At the r2SCAN level, Mo substituting for Al at the Σ3 (111)[1-10] symmetric tilt grain boundary in IrAl with the CsCl structure (one solute atom per 0.62 nm²) (remark: not checked against measurements) shows an impurity segregation energy at the most favourable site with respect to a substitutional lattice site in bulk IrAl (negative = exothermic) of -2.37 eV.

According to r2SCAN, Ti substitution for Al at the coincidence-lattice interface between IrAl(110) and O-terminated α-quartz SiO2(0001) (substituting for Al 0.9 Å from the interface plane, one solute atom per 1.27 nm², matched at 10:6 surface cells, rotated by 0°, SiO2 strained by 1.4% and -0.6%) (remark: not checked against measurements; an idealized interface, with no sites tried inside the SiO2; the partner has distorted; the host has moments that may be an artifact) has a solute binding energy relative to a substitutional site in bulk IrAl, negative if bound of -0.59 eV.